{"compound": "Cl-terminated Si(100)-(2×1) (one Cl per dimer atom)", "system": "surface Si atom (bonded to Cl and 2 Si, and to C of the adsorbate; 1.9 Å below the adsorbate-free surface's top heavy atom) beside reacted HCOOH (inserted into a surface Si-Si bond), coverage 0.85 per nm²", "method": "r2SCAN ΔSCF on r2SCAN+rVV10 geometries", "remark": "other products may be lower", "BE(Si 2p3/2) relative to E_vac of the surface prior to adsorption (single-line experimental calibration) [eV]": 105.83, "ΔBE(Si 2p3/2) vs. the substrate peak [eV]": 0.90, "initial-state component of the Si 2p3/2 binding energy shift with respect to the substrate line [eV]": 0.44, "final-state (screening) contribution to the Si 2p3/2 binding energy shift from the substrate line [eV]": 0.46}